Simulation summary

r2SCAN meta-GGA predicts that PbHg2Zr4N3 (P-3m1, No. 164) has a mass density of 10.01 g/cm³, a cohesive energy per atom of 5.30 eV/atom and a D(EF) of 0.39 per eV per atom.
r2SCAN meta-GGA predicts that a KCu4Sn2(0001) slab (R-3m, No. 166) (differently terminated) has a surface energy per unit area of 0.60 J m⁻².